DFT results

formula, system, theory, remark, energetically favored charge state with the Fermi level at the top of the valence band of amorphous InGaZn4O7 [e]
V_O–N complex near the a-HfO2/a-InGaZn4O7 interface, distance from interface 1 into the amorphous InGaZn4O7: 2.7 Å, r2SCAN, one site in one model; shallow levels aren't counted; the passivant doesn't stay bonded at the defect; the defect moves or rebonds away from this site; includes a wider rearrangement of the stack; a more oxidized form may be more stable; its depth differs with its charge, 5